When an H atom (neighbours Ga at 1.63 Å (which has 3 O), Zn at 1.77 Å (3 O); nearest O at 2.70 and 2.71 Å) at an O vacancy holding one H (charge 0; as H on metal; the missing O was bonded to 2 Ga and 1 Zn; nearest metals Zn at 1.8 Å, Ga at 1.9 Å, Ga at 1.9 Å, Zn at 3.2 Å and In at 3.3 Å) in InGaZnO$_4$ in the amorphous phase is calculated with DFT-r2SCAN (remark: a learned potential made the glass; it may ionize in a larger cell; this form is never the stable one in HSE06), the s-like net spin within the atom's PAW radius is 0.025 electrons.
We ran DFT-r2SCAN on an H atom (neighbours Zn at 1.57 Å (which has 3 O), In at 1.95 Å (4 O); nearest O at 2.34 and 2.54 Å) at an O vacancy holding one H (charge 0; as H on metal; the missing O was bonded to 2 In and 2 Zn; nearest metals In at 1.9 Å, In at 2.2 Å, Zn at 2.3 Å, Zn at 2.5 Å and In at 3.5 Å) in amorphous multicomponent oxide with In, Ga and Zn cations in a mole ratio of 1:1:4 (remark: a learned potential made the glass; it may ionize in a larger cell; this form is never the stable one in HSE06) and found that its s-like net spin within the atom's PAW radius is 0.002 electrons.
We ran HSE06 on r²SCAN geometries on an O atom (neighbours Zn at 2.00 Å (which has 4 O), In at 2.07 Å (5 O), In at 2.18 Å (6 O), In at 2.20 Å (4 O); 2.6 Å from the defect) at an O vacancy (charge +1; the missing O was bonded to 2 In and 2 Zn; nearest metals Zn at 2.0 Å, In at 2.1 Å, In at 2.4 Å, Zn at 2.8 Å and In at 3.4 Å) in amorphous multicomponent oxide with In, Ga and Zn cations in a mole ratio of 2:1:3 (remark: a learned potential made the glass; it may ionize in a larger cell; this form is never the stable one in HSE06) and found that its s-like net spin within the atom's PAW radius is 0.008 electrons and its p spin population ρ$_p$ inside the atom's PAW sphere is 0.046 electrons.
When an O atom (neighbours Ga at 1.85 Å (which has 3 O), Ga at 1.87 Å (5 O), Ga at 1.95 Å (5 O); 3.43 Å from the defect) at an O vacancy holding one H (charge 0; as H on metal; the missing O was bonded to 3 Ga; nearest metals Ga at 1.8 Å, Ga at 2.2 Å, Ga at 2.2 Å, Ga at 3.0 Å and Ga at 3.2 Å) in Ga$_2$O$_3$ in the amorphous phase is calculated with HSE06 on r²SCAN geometries (remark: a learned potential made the glass; this form is never the stable one in HSE06), the s-like net spin within the atom's PAW radius is 0.005 electrons and the p spin population ρ$_p$ inside the atom's PAW sphere is 0.034 electrons.
We ran LAK on r²SCAN geometries on an In atom (neighbours O at 2.10, 2.11, 2.12, 2.14 and 2.18 Å; nearest metal Zn at 2.96 Å; 4.4 Å from the defect) at an O vacancy (charge +1; the missing O was bonded to 1 In and 3 Zn; nearest metals Zn at 1.8 Å, In at 2.0 Å, Zn at 2.5 Å, Zn at 2.8 Å and Zn at 3.7 Å) in amorphous multicomponent oxide with In, Ga and Zn cations in a mole ratio of 5:1:6 (remark: a learned potential made the glass; it may ionize in a larger cell; this form is never the stable one in HSE06) and found that its s-like net spin within the atom's PAW radius is 0.001 electrons, its p spin population ρ$_p$ inside the atom's PAW sphere is 0.000 electrons and its d contribution to the atomic spin moment inside the PAW sphere is 0.000 electrons.
When a Ga atom (neighbours O at 1.80, 1.83 and 1.84 Å; nearest metal Zn at 3.08 Å; 1.89 Å from the defect) at an O vacancy (charge +1; the missing O was bonded to 2 Ga and 1 Zn; nearest metals Ga at 1.6 Å, Ga at 1.9 Å, Zn at 2.1 Å, Zn at 3.0 Å and In at 3.2 Å) in amorphous multicomponent oxide with In, Ga and Zn cations in a mole ratio of 2:1:2 is calculated with DFT-r2SCAN (remark: a learned potential made the glass; this form is never the stable one in HSE06), the s-like net spin within the atom's PAW radius is 0.017 electrons, the p spin population ρ$_p$ inside the atom's PAW sphere is 0.039 electrons and the d contribution to the atomic spin moment inside the PAW sphere is 0.012 electrons.
When an In atom (neighbours O at 2.12, 2.15, 2.17, 2.22, 2.39 and 2.54 Å; nearest metal Zn at 2.87 Å; 4.62 Å from the defect) at an O vacancy (charge +1; the missing O was bonded to 1 In and 2 Zn; nearest metals Zn at 2.0 Å, Zn at 2.3 Å, In at 2.3 Å, Ga at 3.3 Å and Ga at 3.5 Å) in amorphous In-Ga-Zn oxide (In:Ga:Zn = 1:1:2) is calculated with LAK on r²SCAN geometries (remark: a learned potential made the glass; it may ionize in a larger cell; this form is never the stable one in HSE06), the s-like net spin within the atom's PAW radius is 0.006 electrons, the p spin population ρ$_p$ inside the atom's PAW sphere is 0.001 electrons and the d contribution to the atomic spin moment inside the PAW sphere is 0.000 electrons.
When an O atom (neighbours Ga at 1.82 Å (which has 4 O), Ga at 1.85 Å (3 O), Ga at 2.02 Å (5 O); 2.91 Å from the defect) at an O vacancy (charge +1; the missing O was bonded to 1 In and 2 Ga; nearest metals Ga at 1.7 Å, In at 2.2 Å, Ga at 2.7 Å, In at 3.4 Å and Ga at 3.4 Å) in amorphous multicomponent oxide with In, Ga and Zn cations in a mole ratio of 1:4:1 is calculated with DFT-r2SCAN (remark: a learned potential made the glass; this form is never the stable one in HSE06), the s-like net spin within the atom's PAW radius is 0.008 electrons and the p spin population ρ$_p$ inside the atom's PAW sphere is 0.033 electrons.
We ran DFT-r2SCAN on an In atom (neighbours O at 2.14, 2.14, 2.18, 2.23, 2.34 and 2.35 Å; nearest metal In at 3.13 Å; 4.42 Å from the defect) at an O vacancy (charge +1; the missing O was bonded to 3 In; nearest metals In at 2.0 Å, In at 2.0 Å, In at 2.2 Å, Ga at 3.5 Å and Zn at 3.7 Å) in amorphous multicomponent oxide with In, Ga and Zn cations in a mole ratio of 3:1:2 (remark: a learned potential made the glass; this form is never the stable one in HSE06) and found that its s-like net spin within the atom's PAW radius is 0.004 electrons, its p spin population ρ$_p$ inside the atom's PAW sphere is 0.002 electrons and its d contribution to the atomic spin moment inside the PAW sphere is 0.001 electrons.
When a Ga atom (neighbours O at 1.85, 1.86, 1.90 and 1.92 Å; H at 2.06 Å; nearest metal Ga at 3.00 Å; 2.06 Å from the defect) at an O vacancy holding two H (charge +1; as two H on metals; the missing O was bonded to 1 In and 3 Ga; nearest metals Ga at 2.1 Å, Ga at 2.3 Å, In at 2.3 Å, Ga at 2.9 Å and In at 3.6 Å) in amorphous indium gallium oxide with an atomic In:Ga ratio of 1:5 is calculated with DFT-r2SCAN (remark: a learned potential made the glass; the structure isn't a minimum in HSE06; this form is never the stable one in HSE06), the s-like net spin within the atom's PAW radius is -0.007 electrons, the p spin population ρ$_p$ inside the atom's PAW sphere is 0.003 electrons and the d contribution to the atomic spin moment inside the PAW sphere is 0.016 electrons.
We ran HSE06 on r²SCAN geometries on an In atom (neighbours O at 2.04, 2.08, 2.19, 2.21 and 2.23 Å; nearest metal Ga at 3.11 Å; 4.12 Å from the defect) at interstitial H (charge 0; as H on metal; nearest metals Zn at 1.7 Å, In at 2.2 Å, In at 2.8 Å, In at 3.0 Å and Ga at 3.2 Å) in amorphous multicomponent oxide with In, Ga and Zn cations in a mole ratio of 10:1:1 (remark: a learned potential made the glass; the structure isn't a minimum in HSE06; this form is never the stable one in HSE06) and found that its s-like net spin within the atom's PAW radius is -0.003 electrons, its p spin population ρ$_p$ inside the atom's PAW sphere is 0.000 electrons and its d contribution to the atomic spin moment inside the PAW sphere is 0.003 electrons.
When a Zn atom (neighbours O at 1.93, 2.06 and 2.10 Å; nearest metal Zn at 2.90 Å; 1.84 Å from the defect) with the most spin in its sphere at an O vacancy (charge +1; the missing O was bonded to 4 Zn; nearest metals Zn at 1.8 Å, Zn at 2.3 Å, Zn at 2.5 Å, Zn at 2.7 Å and Zn at 3.1 Å) in amorphous gallium zinc oxide with an atomic Ga:Zn ratio of 1:5 is calculated with HSE06 on r²SCAN geometries (remark: a learned potential made the glass; it may ionize in a larger cell; this form is never the stable one in HSE06), the s-like net spin within the atom's PAW radius is 0.121 electrons, the p spin population ρ$_p$ inside the atom's PAW sphere is 0.060 electrons and the d contribution to the atomic spin moment inside the PAW sphere is -0.006 electrons.
We ran HSE06 on r²SCAN geometries on an O atom (neighbours Zn at 1.91 Å (which has 4 O), Ga at 1.93 Å (4 O), Zn at 2.14 Å (5 O), In at 2.15 Å (6 O); 3.28 Å from the defect) at an O vacancy (charge +1; the missing O was bonded to 1 In, 1 Ga and 1 Zn; nearest metals Ga at 2.0 Å, Zn at 2.0 Å, In at 2.9 Å, Ga at 3.1 Å and Ga at 3.2 Å) in amorphous multicomponent oxide with In, Ga and Zn cations in a mole ratio of 1:2:1 (remark: a learned potential made the glass; this form is never the stable one in HSE06) and found that its s-like net spin within the atom's PAW radius is 0.003 electrons and its p spin population ρ$_p$ inside the atom's PAW sphere is 0.036 electrons.
We ran LAK on r²SCAN geometries on an In atom (neighbours O at 2.09, 2.13, 2.16, 2.19 and 2.24 Å; nearest metal Zn at 2.97 Å; 3.26 Å from the defect) at interstitial H (charge 0; as H on metal; nearest metals Zn at 1.6 Å, Zn at 1.8 Å, In at 2.7 Å, Zn at 2.9 Å and Zn at 2.9 Å) in amorphous indium zinc oxide with an atomic In:Zn ratio of 1:5 (remark: a learned potential made the glass; the structure isn't a minimum in HSE06; this form is never the stable one in HSE06) and found that its s-like net spin within the atom's PAW radius is -0.002 electrons, its p spin population ρ$_p$ inside the atom's PAW sphere is -0.002 electrons and its d contribution to the atomic spin moment inside the PAW sphere is 0.000 electrons.
When an In atom (neighbours O at 2.07, 2.09, 2.15, 2.25, 2.40 and 2.47 Å; nearest metal Zn at 3.03 Å; 4.48 Å from the defect) at an O vacancy (charge +1; the missing O was bonded to 3 In and 1 Zn; nearest metals In at 1.4 Å, In at 2.5 Å, In at 2.6 Å, Zn at 2.6 Å and Zn at 3.6 Å) in amorphous multicomponent oxide with In, Ga and Zn cations in a mole ratio of 2:1:1 is calculated with HSE06 on r²SCAN geometries (remark: a learned potential made the glass; it may ionize in a larger cell; this form is never the stable one in HSE06), the s-like net spin within the atom's PAW radius is 0.006 electrons, the p spin population ρ$_p$ inside the atom's PAW sphere is 0.003 electrons and the d contribution to the atomic spin moment inside the PAW sphere is 0.001 electrons.
We ran LAK on r²SCAN geometries on an H atom (neighbours In at 1.95 Å (which has 5 O); nearest O at 2.05 and 2.26 Å) with the most spin in its sphere at interstitial H (charge 0; as H on metal; nearest metals In at 1.9 Å, Ga at 2.3 Å, In at 2.5 Å, Ga at 2.9 Å and In at 3.1 Å) in amorphous In-Ga oxide (In:Ga = 1:1) (remark: a learned potential made the glass; the structure isn't a minimum in HSE06; this form is never the stable one in HSE06) and found that its s-like net spin within the atom's PAW radius is 0.248 electrons.
When a Zn atom (neighbours O at 1.85, 1.87 and 1.99 Å; nearest metal Zn at 3.08 Å; 4.14 Å from the defect) at an O vacancy (charge +1; the missing O was bonded to 4 Zn; nearest metals Zn at 1.8 Å, Zn at 2.2 Å, Zn at 2.2 Å, Zn at 2.5 Å and Zn at 3.3 Å) in amorphous Ga-Zn oxide (Ga:Zn = 1:2) is calculated with LAK on r²SCAN geometries (remark: a learned potential made the glass; it may ionize in a larger cell; this form is never the stable one in HSE06), the s-like net spin within the atom's PAW radius is 0.004 electrons, the p spin population ρ$_p$ inside the atom's PAW sphere is 0.002 electrons and the d contribution to the atomic spin moment inside the PAW sphere is 0.001 electrons.
We ran DFT-r2SCAN on an O atom (neighbours Ga at 1.89 Å (which has 4 O), In at 2.22 Å (4 O), In at 2.27 Å (5 O), In at 2.41 Å (5 O); 3.0 Å from the defect) at an O vacancy (charge +1; the missing O was bonded to 3 In; nearest metals In at 2.0 Å, In at 2.1 Å, In at 2.5 Å, Zn at 3.4 Å and Ga at 3.5 Å) in amorphous multicomponent oxide with In, Ga and Zn cations in a mole ratio of 2:3:1 (remark: a learned potential made the glass; this form is never the stable one in HSE06) and found that its s-like net spin within the atom's PAW radius is 0.010 electrons and its p spin population ρ$_p$ inside the atom's PAW sphere is 0.067 electrons.
We ran LAK on r²SCAN geometries on an In atom (neighbours O at 2.11, 2.13, 2.16, 2.23 and 2.26 Å; nearest metal In at 3.24 Å; 2.22 Å from the defect) with the most spin in its sphere at an O vacancy (charge +1; the missing O was bonded to 4 In; nearest metals In at 2.2 Å, In at 2.3 Å, In at 2.3 Å, In at 2.4 Å and In at 3.6 Å) in amorphous In-Ga oxide (In:Ga = 3:1) (remark: a learned potential made the glass; it may ionize in a larger cell; this form is never the stable one in HSE06) and found that its s-like net spin within the atom's PAW radius is 0.032 electrons, its p spin population ρ$_p$ inside the atom's PAW sphere is 0.025 electrons and its d contribution to the atomic spin moment inside the PAW sphere is 0.006 electrons.
When an O atom (neighbours Ga at 1.86 Å (which has 4 O), Ga at 1.88 Å (4 O), Zn at 2.12 Å (5 O); H at 2.27 Å; 2.27 Å from the defect) at interstitial H (charge 0; as H on metal; nearest metals Zn at 1.8 Å, Zn at 1.9 Å, Ga at 2.5 Å, Ga at 3.2 Å and Zn at 3.5 Å) in amorphous gallium zinc oxide with an atomic Ga:Zn ratio of 1:1 is calculated with HSE06 on r²SCAN geometries (remark: a learned potential made the glass; the structure isn't a minimum in HSE06; this form is never the stable one in HSE06), the s-like net spin within the atom's PAW radius is 0.004 electrons and the p spin population ρ$_p$ inside the atom's PAW sphere is 0.080 electrons.
When an O atom (neighbours Ga at 1.83 Å (which has 3 O), Ga at 1.89 Å (5 O), Zn at 1.92 Å (4 O); 3.25 Å from the defect) at an O vacancy holding one H (charge 0; as H on metal; the missing O was bonded to 3 Ga; nearest metals Ga at 1.6 Å, Ga at 1.8 Å, Ga at 2.0 Å, Ga at 3.5 Å and Ga at 3.5 Å) in amorphous gallium zinc oxide with an atomic Ga:Zn ratio of 5:1 is calculated with LAK on r²SCAN geometries (remark: a learned potential made the glass; the structure isn't a minimum in HSE06; this form is never the stable one in HSE06), the s-like net spin within the atom's PAW radius is 0.003 electrons and the p spin population ρ$_p$ inside the atom's PAW sphere is 0.054 electrons.
We ran DFT-r2SCAN on an H atom (neighbours Ga at 1.61 Å (which has 4 O), In at 2.11 Å (3 O); nearest O at 2.44 and 2.56 Å) at an O vacancy holding one H (charge 0; as H on metal; the missing O was bonded to 1 In and 3 Ga; nearest metals Ga at 2.1 Å, In at 2.1 Å, Ga at 2.3 Å, Ga at 2.4 Å and Ga at 3.3 Å) in amorphous indium gallium oxide with an atomic In:Ga ratio of 1:2 (remark: a learned potential made the glass; this form is never the stable one in HSE06) and found that its s-like net spin within the atom's PAW radius is 0.017 electrons.
We ran HSE06 on r²SCAN geometries on an In atom (neighbours O at 2.08, 2.08, 2.12, 2.14 and 2.18 Å; nearest metal Zn at 3.09 Å; 4.63 Å from the defect) at an O vacancy (charge +1; the missing O was bonded to 3 In; nearest metals In at 2.0 Å, In at 2.1 Å, In at 2.9 Å, In at 3.2 Å and In at 3.7 Å) in amorphous indium zinc oxide with an atomic In:Zn ratio of 2:1 (remark: a learned potential made the glass; it may ionize in a larger cell; this form is never the stable one in HSE06) and found that its s-like net spin within the atom's PAW radius is 0.004 electrons, its p spin population ρ$_p$ inside the atom's PAW sphere is 0.002 electrons and its d contribution to the atomic spin moment inside the PAW sphere is 0.000 electrons.
When an O atom (neighbours In at 2.11 Å (which has 5 O), In at 2.11 Å (6 O), In at 2.14 Å (4 O); 2.98 Å from the defect) at an O vacancy (charge +1; the missing O was bonded to 3 In; nearest metals In at 1.9 Å, In at 2.2 Å, In at 2.3 Å, Ga at 3.0 Å and Zn at 3.1 Å) in amorphous multicomponent oxide with In, Ga and Zn cations in a mole ratio of 4:2:3 is calculated with HSE06 on r²SCAN geometries (remark: a learned potential made the glass; it may ionize in a larger cell; this form is never the stable one in HSE06), the s-like net spin within the atom's PAW radius is 0.007 electrons and the p spin population ρ$_p$ inside the atom's PAW sphere is 0.048 electrons.